## amorphous InGaZnO4 with 6.9 OH per nm², Ga atom (in C2H5Ga; bonded to C, and to 3 O of the surface) of the adsorbed product of the step O-H* + O-GaEt2* → (O)2GaEt* + C2H6 (earlier: GaEt3 binds at O-H and loses Et as C2H6), coverage 0.86 per nm²
PBEsol ΔSCF on r2SCAN+rVV10 geometries results
remark: its lab check passed, but had no case like this; one small patch, and a learned potential made the glass; the surface is metastable, as it has a lower form; the product may have lower forms
Ga 2p3/2 chemical shift referenced to the substrate's own Ga 2p3/2 line: 0.45 eV

## α-quartz SiO2(10-10) surface with vicinal silanols at 7.6 per square nanometre, Ga atom (bonded to 3 C, and to O of the surface) of intact adsorbed GaMe3, adsorbate coverage of 0.76 per nm²
HSE06 ΔSCF on r2SCAN+rVV10 geometries results
remark: not checked against measurements
chemical shift of the Ga 2p3/2 binding energy referenced to Ga bonded to 3 C in trimethylgallium (TMG) vapor: -1.13 eV

## clean β-Ga2O3(010) surface, surface Ga atom (bonded to 3 O, and to Cl of the adsorbate; 0.1 Å below the adsorbate-free surface's top heavy atom; one of 4 alike) beside reacted Si2Cl6 (split into Cl4Si2 (on O) and 2 × Cl (on Ga)), adsorbate coverage of 0.73 per nm²
r2SCAN ΔSCF on r2SCAN+rVV10 geometries results
remark: its lab check passed, but had no case like this; the surface is metastable, as it has a lower form; other products may be lower
Ga 2p3/2 chemical shift referenced to the substrate's own Ga 2p3/2 line: 0.32 eV
initial-state part of BE(Ga 2p3/2) − BE(substrate Ga 2p3/2): 0.40 eV
screening component of the substrate-referenced gallium 2p3/2 binding-energy shift: -0.08 eV

## pristine GaN(10-10), surface Ga atom (bonded to 3 N, and to Cl of the adsorbate; 0.1 Å below the adsorbate-free surface's top heavy atom; one of 2 alike) beside intact adsorbed HfCl4, adsorbate coverage of 1.01 per nm²
r2SCAN ΔSCF on r2SCAN+rVV10 geometries results
remark: its lab check passed, but had no case like this
Ga 2p3/2 chemical shift referenced to the substrate's own Ga 2p3/2 line: 1.00 eV
initial-state part of BE(Ga 2p3/2) − BE(substrate Ga 2p3/2): 0.93 eV
screening component of the substrate-referenced gallium 2p3/2 binding-energy shift: 0.07 eV